Compound  Space group  Functional  Result
KLi6IrO6  R-3m  r²SCAN  mh* (ab plane) 12 mₑ; mh* along c 9.6 mₑ
Sn₂AlKF₈  P1̄  r²SCAN  hole eff. mass (10° from [101]) 0.95 mₑ; effective mass of holes at 19° to the ac-plane normal 2.8 mₑ; hole eff. mass (20° from [101̄]) 6.5 mₑ
Bi₂BaO₆  Fddd  r²SCAN  effective hole mass parallel to b 2.2 mₑ; mh* along c 2.2 mₑ; hole effective mass along a 8.0 mₑ
calcium tartrate  C222₁  r²SCAN  effective hole mass parallel to b 5.2 mₑ; hole effective mass along a 8.6 mₑ; mh* along c 12 mₑ
AgInTeSe  I212121  r2SCAN+rVV10  mh* along c 0.57 mₑ; hole effective mass along a 0.59 mₑ; effective hole mass parallel to b 0.70 mₑ
bismuth zinc titanate  P4mm  r²SCAN  mh* (ab plane) 0.65 mₑ; mh* along c 10 mₑ
GaCuSrF₆  C2  r²SCAN  hole mass 2° off the a-axis 16 mₑ; effective hole mass parallel to b 19 mₑ
TiGaIn₂Br₆  P1̄  r2SCAN+U+rVV10  hole mass 15° off the a-axis 0.90 mₑ; hole eff. mass (21° from [11̄0]) 1.9 mₑ; effective mass of holes at 9° to the ab-plane normal 4.2 mₑ
aluminum hydroxide  P2₁2₁2₁  r²SCAN  hole effective mass along a 4.2 mₑ; effective hole mass parallel to b 17 mₑ; mh* along c 20 mₑ
Rb2RuCl5F  I4mm  r2SCAN+rVV10  mh* (ab plane) 1.9 mₑ
MnAgO₂  Cmcm  r2SCAN+U  mh* along c 1.9 mₑ; effective hole mass parallel to b 1.9 mₑ; hole effective mass along a 3.7 mₑ
NbCu₃Te₂Se₂  Cmm2  r2SCAN+rVV10  hole effective mass along a 0.38 mₑ; mh* along c 0.51 mₑ; effective hole mass parallel to b 0.81 mₑ
C₁₂H₁₂CoN₈  P2₁/c  r2SCAN+rVV10  mh* along c 0.99 mₑ; effective hole mass parallel to b 3.0 mₑ
RhRbSeS  R3m  r²SCAN  mh* (ab plane) 1.0 mₑ; mh* along c 2.2 mₑ
RuFeTa₂As₂  Pm  r²SCAN  effective hole mass parallel to b 0.82 mₑ; hole mass 11° off the bc-plane normal 0.86 mₑ; hole effective mass at 11 degrees from the crystallographic c direction 1.0 mₑ
Tl3VCl7  Cm  r2SCAN+U+rVV10  mh* along c 0.51 mₑ; effective hole mass parallel to b 3.9 mₑ; mh* normal to the bc plane 12 mₑ
cesium nickel bromide  P6₃/mmc  r2SCAN+U+rVV10  mh* (ab plane) 2.3 mₑ; mh* along c 4.6 mₑ
Na3PaO4  Fmmm  r²SCAN  effective hole mass parallel to b 1.2 mₑ; hole effective mass along a 3.3 mₑ; mh* along c 4.4 mₑ
MnCd₂Br₆  P3̄1m  r2SCAN+U+rVV10  mh* (ab plane) 3.9 mₑ; mh* along c 3.2 mₑ
V₂O₃F  Amm2  r2SCAN+U  mh* along c 1.8 mₑ; effective hole mass parallel to b 2.0 mₑ; hole effective mass along a 20 mₑ
RbAgAl2Br8  P-3  r2SCAN+rVV10  mh* (ab plane) 3.6 mₑ; mh* along c 6.7 mₑ
K4ScPu3O8  R-3m  r²SCAN  mh* (ab plane) 20 mₑ; mh* along c 18 mₑ
WLuO₄  P2/c  r2SCAN+U  hole mass 11° off the bc-plane normal 1.1 mₑ; hole effective mass at 11 degrees from the crystallographic c direction 2.1 mₑ; effective hole mass parallel to b 2.4 mₑ
FeMg₂BaH₈  P3̄m1  r²SCAN  mh* (ab plane) 17 mₑ; mh* along c 2.6 mₑ